First-principles data

According to r²SCAN, triclinic Ba6Mg19In4 (P1) has a magnetic moment of 0.03 μB/atom.

According to r²SCAN, tetragonal Hf2FeIr5B2 (P4/mbm) has a magnetic moment of 0.38 μB/atom.

At the r²SCAN level, hexagonal Co2B (P6222) shows a magnetic moment of 0.90 μB/atom. In the lab, Co2B (I4/mcm) shows a saturation moment per atom of 0.507 μB (printed per 3d atom).

At the r²SCAN level, tetragonal CaScHf2ON3 (P4/nmm) shows a magnetic moment of 0.00 μB/atom.

According to r²SCAN, AgMg2InS4 (Cm) has a magnetic moment of 0.00 μB/atom.

At the r²SCAN level, Na8Mg9Al6SiP16 (P1) shows a magnetic moment of 0.00 μB/atom.

At the r²SCAN level, orthorhombic CaIrZn (Cmcm) shows a magnetic moment of 0.00 μB/atom.

According to r2SCAN+U, monoclinic Ni9Al2O12 (C2/m) has a magnetic moment of 0.00 μB/atom.

At the PBEsol level, rhombohedral CeThO4 (R-3m) shows a magnetic moment of 0.00 μB/atom.

According to r²SCAN, RbZr3CoP2S2 (R-3m) has a magnetic moment of 0.00 μB/atom.

According to r²SCAN, tetragonal Ag2CuAsS4 (I-4) has a magnetic moment of 0.00 μB/atom.

At the r²SCAN level, hexagonal Ti2V4Ge3C4 (P-6m2) shows a magnetic moment of 0.00 μB/atom.

At the r²SCAN level, Mg17Si12 (I-43m) shows a magnetic moment of 0.00 μB/atom.

According to r²SCAN, Ca2CuSi3 (P6/mmm) has a magnetic moment of 0.00 μB/atom.

According to r²SCAN, orthorhombic La6Rh5 (Pnnm) has a magnetic moment of 0.00 μB/atom.

At the r2SCAN+rVV10 level, tetragonal ThSb3N (P4/nmm) shows a magnetic moment of 0.00 μB/atom.

According to r²SCAN, Ti3CuC2 (P63/mmc) (remark: the magnetic order is undecided) has a magnetic moment of 0.10 μB/atom.

At the r²SCAN level, orthorhombic LiSr2Nb5O10 (Cmc21) shows a magnetic moment of 0.00 μB/atom.

At the r²SCAN level, rhombohedral Y3Hf3TiN8 (R-3m) shows a magnetic moment of 0.00 μB/atom.

At the r²SCAN level, orthorhombic Ca2Rh2Zn (Immm) shows a magnetic moment of 0.00 μB/atom.

According to r2SCAN+D4, triclinic BiSbO4(OH)2 (P1) has a magnetic moment of 0.00 μB/atom.

At the r2SCAN+rVV10 level, hexagonal Ca3TeSe2 (P63/mmc) shows a magnetic moment of 0.00 μB/atom.

At the r²SCAN level, tetragonal BaSr4ZnBeTiN6 (P4/nmm) shows a magnetic moment of 0.00 μB/atom.

At the r2SCAN+U level, rhombohedral Cu3Nb7O19 (R-3c) shows a magnetic moment of 0.00 μB/atom.